compound  case  theory  remark  result
alpha-Al2O3  Ru_i, charge +2, atom: Ru with 6 O at 2.05 Å and 2 Al at 2.27 Å, part of the defect  HSE06 ΔSCF on r2SCAN geometries  such values missed their lab check, which had only other elements  Ru 3d binding energy minus that of ruthenium substituting for aluminum in charge state -1 2.61 eV
Ru(0001)/amorphous HfO2/Ru(0001) stack  Ru atom (bonded to 9 Ru at 2.59 to 2.73 Å and 2 Hf at 3.15 to 3.27 Å; 2.2 Å from the defect's centre; in the electrode's outer plane) at an O vacancy (2.2 Å into the amorphous HfO2 from the electrode's outer plane) in a stack  r2SCAN ΔSCF  atoms' shifts narrowly missed their lab check; one small model of the interface; the stack has a lower, rebuilt form; includes a wider rearrangement of the stack  EB(Ru 3d, with defect) − EB(Ru 3d, same atom without defect) -0.34 eV